DFT results

Compound	Space group	System	Theory	Remark	Result	experiment
Cs4Mg2Cd2As3P	Fmm2	-	DFT (PBEsol)	-	mean atomic volume 29.8 Å^3/atom	-
GaCu₂BSe₄	No. 82	-	r2SCAN+SOC	-	heat of formation -0.37 eV atom⁻¹	-
GeS2	I-42d	+1.5% biaxial strain in the (001) plane	PET-OMat-S (machine-learned potential)	-	softest optical mode frequency at q = 0 (negative if unstable) 84.49 cm^-1	-
GaAgS₂	No. 156	-	DFT (LDA)	doubtful	mean clamped-ion dielectric constant 11.39; zero-frequency electronic refractive index (directional average) 3.375	GaAgS2 (chalcopyrite, I-42d): electronic permittivity = 5.7, refractive index = 2.4 (mid-infrared)
In₂ZnTi	No. 123	-	DFT (r2SCAN)	-	average DOS within approximately ±0.2 eV of the Fermi level 0.312 states/eV per atom	-
ZrSe₂I₂	No. 12	-	optB88-vdW	-	theoretical minimum direct band gap 1.134 eV	-
GeTe₂	No. 14	1.5 GPa	HSE06+D3(BJ)	-	mean atomic volume 28.4 Å^3/atom	-
SrGa2P2	R-3m	-	PET-OMat-S (machine-learned potential)	-	C44 44.62 GPa; ν (Hill average) 0.205; polycrystalline longitudinal sound velocity 5.352 km s⁻¹; v_t (polycrystal) 3.259 km s⁻¹; θ_D from elastic constants 377.4 K	-